| crystal | symmetry | system | functional | result |
|---|---|---|---|---|
| CaVSi2O6 | C2/c, No. 15 | - | HSE06 | volume 11.4 Å³ per atom |
| SrTe2 (strontium telluride) | I4/mcm, No. 140 | - | r2SCAN+rVV10 | net spin moment 0.00 μB/atom |
| La2Mn2GeO7 | P-421m, No. 113 | - | r2SCAN | net spin moment 0.00 μB/atom |
| Ac2CuIn intermetallic | P4/mmm, No. 123 | - | r2SCAN | volume 30.9 Å³ per atom |
| Fe2NiPd2Pt3 intermetallic | Pmmm, No. 47 | - | r2SCAN | largest local moment 3.51 μ_B; saturation magnetization 1.00 T; magnitude of the spin polarization at the Fermi level 50 %; E(lowest non-FM order) − E(FM) 41 meV per magnetic atom |
| KHSeO3 | P-1, No. 2 | - | HSE06 | calculated direct gap Eg^dir 5.11 eV |
| KSrBiF6 | P3 | - | the Bethe-Salpeter equation (on r2SCAN's bands) | Bethe-Salpeter binding energy Eb of the first singlet exciton 1.887 eV; energy separation from S1 to the first bright excitonic state 0.000 meV; total oscillator strength f_tot of the first bright exciton 3.02 per nm³; lowest bright exciton oscillator strength for optimally polarised light 9.1 per nm³; energy of the lowest singlet exciton relative to the lowest triplet 647.5 meV |
| TiCuGa intermetallic | P63/mmc, No. 194 | - | r2SCAN | largest local moment 0.54 μ_B; saturation magnetization 0.00 T; magnitude of the spin polarization at the Fermi level 0.0 %; E(lowest non-FM order) − E(FM) -6 meV per magnetic atom |
| NaLi2AlF6 (sodium lithium aluminum fluoride) | R3, No. 146 | - | r2SCAN | volumetric mass density 2.93 g cm⁻³; energy above the lowest-energy combination of other phases 26 meV atom⁻¹; cohesive energy (E_coh) 4.74 eV per atom |
| Y2AuZn2Sn | P3m1 | - | r2SCAN | G 41 GPa; Young's modulus of elasticity 105 GPa |
| BaBe2P2 (barium beryllium phosphide) | I4/mmm, No. 139 | - | HSE06 | volume 17.9 Å³ per atom |
| HgHfCl6 | R-3 | - | HSE06 | calculated direct gap Eg^dir 3.42 eV |
| Ba2Ca2Bi2O (barium calcium bismuth oxide) | I4/mmm, No. 139 | - | r2SCAN+rVV10 | volumetric mass density 6.04 g cm⁻³; energy above the lowest-energy combination of other phases -37 meV atom⁻¹; cohesive energy (E_coh) 4.21 eV per atom |
| Cs2NiH4 (cesium nickel hydride) | I4/mmm, No. 139 | - | HSE06 | calculated direct gap Eg^dir 2.87 eV |
| Zr3Fe4Ge4 (zirconium iron germanide) | Immm, No. 71 | double counting: fixed, kelvin: 600 | PBEsol+DMFT at 600 K with a fixed double counting | smaller of the magnetic-ion shares of the valence and conduction band edge states in DMFT, taken as 0 when no gap exists or a wide band sets it 0.0 % |
| CoPdP (cobalt palladium phosphide) | P-62m, No. 189 | - | PBE | ΔHf -0.51 eV per atom |